compound & space group & system & theory & result \\
\hline
Au$_{3}$Cs$_{2}$ & Immm & - & rev-vdW-DF2 & magnetization M 0.00 μ_B/atom \\
Be$_{4}$Hf$_{3}$C$_{5}$ & R-3m & - & r²SCAN & volume per atom 9.7 Å³/atom \\
CdGe2Se & Pmn21 & - & HSE & computed band gap 0.73 eV \\
CaNi2O4 & Pnma & - & r²SCAN+U & theoretical density 5.33 g/cm³; formation energy ΔE$_{cp}$ relative to the most competing phases 10 meV atom⁻¹; DOS at E$_{F}$ 0.28 per eV per atom \\
CuLaTeSe(111) surface & P2$_{1}$/c & - & r²SCAN+rVV10 & surface energy per unit area 0.72 J/m2 \\
Mg$_{3}$N$_{2}$ (magnesium nitride) & P6$_{3}$/mmc & bands: hse06, direction: fastest, kelvin: 600, field: 100, length: 50 & ensemble Monte Carlo (on r²SCAN's valleys corrected by HSE06) & transient electron drift velocity averaged over the initial 50 nm at 100 kV/cm and 600 K 1.13 10⁷ cm/s; MC-simulated electron mobility μ$_{n}$ along the applied field at T = 600 K 140 cm²/(V s) \\
La2Nb12W3O37 & C2/m & (20-1) surface & r²SCAN & workfunction 2.99 eV \\
Ir$_{2}$AlO$_{6}$ & P4$_{2}$/mnm & spin-orbit: if heavy & Ziman's formula (on r²SCAN's electron-phonon coupling, with PBEsol's spin-orbit correction) & phonon-limited temperature coefficient of resistivity α (300 K) 0.566 % per K \\
BiLa$_{3}$O & Pm-3m & - & Eliashberg theory (on r²SCAN's linear response, with PBEsol's spin-orbit correction) & ξ$_{0}$ (clean limit, r2SCAN + any SOC correction) 31 nm; twice the first moment of the Eliashberg function α²F(ω) 250 meV²; r2SCAN logarithmically averaged phonon energy ħω_log, with the spin-orbit coupling correction if any 8.7 meV \\
alpha-manganese telluride & P6$_{3}$/mmc & temperature: 300 & Boltzmann equation in the hybrid HSE06 & average phonon linewidth-to-frequency ratio at 300 K from the Boltzmann transport equation with HSE06 4.46 %; proportion of lattice thermal conductivity due to interband phonon tunnelling at 300 K (Boltzmann transport, HSE06) 8.37 % \\
ThPd$_{3}$Se$_{4}$ & Pm-3n & - & r²SCAN & magnetization M 0.00 μ_B/atom \\
IrRu$_{3}$Bi$_{4}$O$_{14}$ & R-3m & - & r²SCAN & compression modulus 189 GPa \\
AlHSe & P4$_{2}$/mmc & - & TASK & computed smallest vertical gap minus fundamental gap at the TASK level 0.33 eV \\
InPS & P2$_{1}$3 & temperature: 300 & Boltzmann equation in PET-MAD, on a structure that the potential relaxed and DFT didn't & average phonon thermal conductivity at 300 K from Boltzmann transport with an ML potential 1.92 W m-1 K-1; phonon thermal conductivity in the direction of highest conductivity at 300 K from Boltzmann transport calculations with an ML potential 1.92 W m-1 K-1; lowest principal lattice thermal conductivity (LTC) at 300 K from a phonon BTE calculation with a machine learning potential (MLP) 1.92 W m-1 K-1; κ$_{L}$,max/κ$_{L}$,min at 300 K (MLIP, BTE) 1.00; average isotopically pure lattice thermal conductivity at 300 K (BTE, machine-learning potential) 1.92 W m-1 K-1; average phonon broadening relative to mode frequency at 300 K from the BTE with a machine-learning force field 3.30 % \\
NiSi$_{4}$P$_{3}$ & R3m & spin-orbit: if heavy & anisotropic Eliashberg theory in r²SCAN & r2SCAN superconducting critical temperature from the anisotropic Eliashberg equations with any spin–orbit coupling (SOC) correction applied 0.0 K \\
Sr3Pb2Ti6SnO18 & P3m1 & - & r²SCAN, at 0 K, by one route & spontaneous polarization P$_{s}$ 62.9 μC cm⁻² \\